Computed values

crystal  space group  case  method  remark  result
gamma-AlH3 (010)  -  7.3 Å film  SCAN  doubtful: the cells may differ in a second way, such as a distortion that only some of them made, so their differences needn't come from the stated change  electron affinity (EA) 4.21 eV
C1 In2 Te1 (11-20)  R3m  4.0 Å film  PBE+D4  -  calculated electronic band gap 1.05 eV